First-principles data

When SrIrIn₃Ga (Pmma) is calculated with r2SCAN meta-GGA, the total DOS at the Fermi energy calculated with SOC is 0.29 per eV per atom. When CaAg₂Sn₃ (Immm) is calculated with r2SCAN meta-GGA, the total DOS at the Fermi energy calculated with SOC is 0.38 per eV per atom. We ran r2SCAN meta-GGA on Ba₂SnGe₂ (Cmmm) and found that its total DOS at the Fermi energy calculated with SOC is 0.35 per eV per atom. We ran r2SCAN meta-GGA on TiRhPdAu (Pmmm) and found that its total DOS at the Fermi energy calculated with SOC is 0.18 per eV per atom. When ScHfAu4 (C2/m) is calculated with r2SCAN meta-GGA, the total DOS at the Fermi energy calculated with SOC is 0.18 per eV per atom. We ran r2SCAN meta-GGA on BaAu6Ge4 (P1) and found that its total DOS at the Fermi energy calculated with SOC is 0.30 per eV per atom. When Ta₂SiH (I4/mcm) is calculated with r2SCAN meta-GGA, the total DOS at the Fermi energy calculated with SOC is 0.36 per eV per atom and the SOC-corrected cohesive energy is 6.01 eV per atom. We ran r2SCAN meta-GGA on CaAuZn₂ (Cmcm) and found that its total DOS at the Fermi energy calculated with SOC is 0.45 per eV per atom. We ran r2SCAN meta-GGA on Ca₂Au₄ZnGe₃ (P4̄m2) and found that its total DOS at the Fermi energy calculated with SOC is 0.39 per eV per atom. We ran r2SCAN meta-GGA on HfPdSb (Pnma) and found that its total DOS at the Fermi energy calculated with SOC is 0.34 per eV per atom. When Ba₂HgCdPb₂ (P3m1) is calculated with r2SCAN meta-GGA, the total DOS at the Fermi energy calculated with SOC is 0.07 per eV per atom. When HfNi₄Au (F4̄3m) is calculated with r2SCAN meta-GGA, the total DOS at the Fermi energy calculated with SOC is 0.63 per eV per atom. When LaAu2Al4Ge (P4/nmm) is calculated with r2SCAN meta-GGA, the total DOS at the Fermi energy calculated with SOC is 0.18 per eV per atom. When FePt8Ga2 (C2/m) is calculated with r2SCAN meta-GGA, the total DOS at the Fermi energy calculated with SOC is 0.72 per eV per atom. When CsIn₂Bi₂ (I4/mmm) is calculated with r²SCAN+rVV10, the total DOS at the Fermi energy calculated with SOC is 0.18 per eV per atom. When RuAu₅Zn₆ (Cmmm) is calculated with r2SCAN meta-GGA, the total DOS at the Fermi energy calculated with SOC is 0.34 per eV per atom. We ran r2SCAN meta-GGA on W₂Mn₂₁C₆ (Fm3̄m) and found that its total DOS at the Fermi energy calculated with SOC is 0.42 per eV per atom and its SOC-corrected cohesive energy is 4.41 eV per atom. When Ir₃Te₂Se₆ (R3̄) is calculated with r2SCAN meta-GGA, the total DOS at the Fermi energy calculated with SOC is 0.41 per eV per atom. We ran r2SCAN meta-GGA on Sr₃PtZn₂ (Pnma) and found that its total DOS at the Fermi energy calculated with SOC is 0.69 per eV per atom. We ran r²SCAN+rVV10 on Mn₂TaTe₃ (P2₁/m) and found that its total DOS at the Fermi energy calculated with SOC is 0.27 per eV per atom. We ran r2SCAN meta-GGA on MgPd₆Sb (P4/mmm) and found that its total DOS at the Fermi energy calculated with SOC is 0.54 per eV per atom. We ran r2SCAN meta-GGA on La₃Ir₇Zn₂ (R3̄m) and found that its total DOS at the Fermi energy calculated with SOC is 0.39 per eV per atom and its SOC-corrected cohesive energy is 5.61 eV per atom. When La₈CuAu₂ (C2/m) is calculated with r2SCAN meta-GGA, the total DOS at the Fermi energy calculated with SOC is 0.89 per eV per atom. When ScHf₃Ir₂ (Pmc2₁) is calculated with r2SCAN meta-GGA, the total DOS at the Fermi energy calculated with SOC is 0.74 per eV per atom and the SOC-corrected cohesive energy is 6.66 eV per atom.